According to HSE06 + SOC, holes in HgAl2S4 (space group I-4) has a thermopower at 600 K for a doping level of 1e+18 cm⁻³ of 814 μV/K, a thermopower at 600 K for a doping level of 1e+19 cm⁻³ of 616 μV/K, a thermopower at 600 K for a doping level of 1e+20 cm⁻³ of 417 μV/K and a thermopower at 600 K for a doping level of 1e+21 cm⁻³ of 219 μV/K. At the HSE06 + SOC level, hole transport in lanthanum pentaphosphide (space group P21/m, No. 11) shows a thermopower at 600 K for a doping level of 1e+18 cm⁻³ of 527 μV/K, a thermopower at 600 K for a doping level of 1e+19 cm⁻³ of 399 μV/K, a thermopower at 600 K for a doping level of 1e+20 cm⁻³ of 215 μV/K and a thermopower at 600 K for a doping level of 1e+21 cm⁻³ of 64 μV/K. At the r2SCAN + SOC level, holes in B20 PtAl (space group P213) (remark: The undoped crystal's own electrons and holes change the coefficient by 10 μV/K or more up to 10²¹ per cm³ at 300 K, up to 10²¹ at 600 K and up to 10²¹ at 900 K, and the second set's often at heavier doping and lower temperature too. Those values hang on the overlap, and on giving electrons and holes the same relaxation time. HSE06 gives these bands no gap) shows a thermopower at 600 K for a doping level of 1e+18 cm⁻³ of 34 μV/K, a thermopower at 600 K for a doping level of 1e+19 cm⁻³ of 34 μV/K, a thermopower at 600 K for a doping level of 1e+20 cm⁻³ of 35 μV/K and a thermopower at 600 K for a doping level of 1e+21 cm⁻³ of 43 μV/K. According to r2SCAN + SOC, hole transport in yttrium orthoscandate (space group P63cm, No. 185) has a thermopower at 600 K for a doping level of 1e+18 cm⁻³ of 767 μV/K, a thermopower at 600 K for a doping level of 1e+19 cm⁻³ of 569 μV/K, a thermopower at 600 K for a doping level of 1e+20 cm⁻³ of 373 μV/K and a thermopower at 600 K for a doping level of 1e+21 cm⁻³ of 188 μV/K. At the r2SCAN + SOC level, hole transport in calcium tin oxide (Ca3Sn2O7) (space group Cmcm, No. 63) shows a thermopower at 600 K for a doping level of 1e+18 cm⁻³ of 751 μV/K, a thermopower at 600 K for a doping level of 1e+19 cm⁻³ of 552 μV/K, a thermopower at 600 K for a doping level of 1e+20 cm⁻³ of 356 μV/K and a thermopower at 600 K for a doping level of 1e+21 cm⁻³ of 172 μV/K. According to r2SCAN + SOC, holes in BaVN2 (space group Cmce) (remark: The undoped crystal's own electrons and holes change the coefficient by 10 μV/K or more up to 10¹⁸ per cm³ at 300 K, up to 10²⁰ at 600 K and up to 10²¹ at 900 K, and the second set's often at heavier doping and lower temperature too. Those values, of which some even have their sign reversed, hang on the gap, and on giving electrons and holes the same relaxation time. r2SCAN usually makes a gap too narrow) has a thermopower at 600 K for a doping level of 1e+18 cm⁻³ of -52 μV/K, a thermopower at 600 K for a doping level of 1e+19 cm⁻³ of 14 μV/K, a thermopower at 600 K for a doping level of 1e+20 cm⁻³ of 237 μV/K and a thermopower at 600 K for a doping level of 1e+21 cm⁻³ of 134 μV/K. At the HSE06 + SOC level, holes in BaGe2F6 (space group C2/c) shows a thermopower at 600 K for a doping level of 1e+18 cm⁻³ of 699 μV/K, a thermopower at 600 K for a doping level of 1e+19 cm⁻³ of 500 μV/K, a thermopower at 600 K for a doping level of 1e+20 cm⁻³ of 304 μV/K and a thermopower at 600 K for a doping level of 1e+21 cm⁻³ of 122 μV/K. At the HSE06 + SOC level, mobile electrons in Ba2MgSeO6 (space group Fm-3m, No. 225) shows a thermopower at 600 K for a doping level of 1e+18 cm⁻³ of -447 μV/K, a thermopower at 600 K for a doping level of 1e+19 cm⁻³ of -254 μV/K and a thermopower at 600 K for a doping level of 1e+20 cm⁻³ of -94 μV/K.